formula & space group & functional & mean distance from the Mo site to its 6 nearest neighbours [Å] \\
\hline
Mo4Se2TeS5 & Cm & r2SCAN+rVV10 & 2.504 \\
MoAgP2S6 & P2/c & r2SCAN+rVV10 & 2.464 \\
Mo2P3 & C2/m & r²SCAN & 2.458 \\
Pt2MoSe3Te3 & Cm & rev-vdW-DF2 & 2.698 \\